First-principles data

compound, symmetry, method, result
YCuTe2, No. 11, "r2SCAN+D4, averaged at 300 K", mean hole mass 0.36 mₑ
GaSeBr, Pca21, "a calculation of effective masses (r2SCAN on HSE06+D3's structure, without spin-orbit coupling)", mean hole mass 1.69 mₑ; density-of-states mass of the electrons 0.36 mₑ; electron mass in the lightest direction 0.30 mₑ; electron mass in the heaviest direction 0.44 mₑ; electrons' distance to the next band at their edge 0.44 eV; density-of-states mass of the holes 2.50 mₑ
calcium cyanamide (CaCN2), No. 166, "r2SCAN, averaged at 300 K", mean hole mass 1.066 mₑ
double perovskite Cs2BiInBr6, No. 225, "r2SCAN+rVV10, averaged at 300 K", mean hole mass 0.06 mₑ
thallium arsenic selenide (Tl3AsSe3), No. 160, "r2SCAN+rVV10, averaged at 300 K", mean hole mass 0.63 mₑ
ZrSnS4, No. 10, "a calculation of effective masses (r2SCAN on HSE06+D3's structure, without spin-orbit coupling)", mean hole mass 0.68 mₑ; density-of-states mass of the electrons 0.50 mₑ; electron mass in the lightest direction 0.24 mₑ; electron mass in the heaviest direction 1.13 mₑ; electrons' distance to the next band at their edge 1.95 eV; density-of-states mass of the holes 1.50 mₑ
Ca3SbN, No. 221, "r2SCAN, without spin-orbit coupling, averaged at 300 K", mean hole mass 0.32 mₑ
NaCrSnS4, No. 6, "r2SCAN, averaged at 300 K", mean hole mass 1.16 mₑ